{"compound": "AgCd2GaTe4", "space_group": "I-42m", "system": "(110) surface, terminated by AgGaTe2 over Te, from the bulk band edges", "method": "HSE06 hybrid DFT", "E_vac − E_CBM [eV]": 4.16}
{"compound": "CoRhAs", "space_group": "Pnma", "system": "(210) surface, terminated by As over Rh", "method": "r2SCAN meta-GGA", "directionally averaged tensile surface stress [N/m]": 2.2}
{"compound": "TlNdTe2", "space_group": "R-3m", "system": "(0001) surface, ending in half a plane of Tl over Te", "method": "r2SCAN+rVV10", "remark": "4f levels left out", "directionally averaged tensile surface stress [N/m]": 0.2}
{"compound": "CaPd5P2", "space_group": "Immm", "system": "(011) surface, terminated by Ca over Pd", "method": "r2SCAN meta-GGA", "WF [eV]": 2.98}
{"compound": "Ga0.756Al0.244Sb", "space_group": "F-43m", "system": "random alloy", "method": "r2SCAN+rVV10", "mean nearest-neighbor Ga–Sb bond distance [Å]": 2.65, "mean nearest-neighbor Al–Sb bond distance [Å]": 2.66}
{"compound": "Ta12O29", "space_group": "C2/m", "system": "(100) surface, terminated by a half layer of O over Ta, O (out of TaO), a half layer of O, Ta (out of TaO), O, O, a half layer of O and Ta", "method": "r2SCAN meta-GGA", "specific surface energy [J m⁻²]": 1.18}
{"compound": "LuBi3O6", "space_group": "R-3", "system": "interstitial hydrogen (H_i)", "method": "r2SCAN with HSE06 band edges", "trap level Et − Ev (+/-) [eV]": 2.50, "trap depth Ec − Et (+/-) [eV]": 0.95}
{"compound": "KZn4P3", "space_group": "R-3m", "system": "Sm on Zn's site, site 6c at 0 0 0.2, in the growth that favours it most", "method": "r2SCAN with HSE06 band edges", "formation energy (EF = Eg/2) [eV]": 1.63}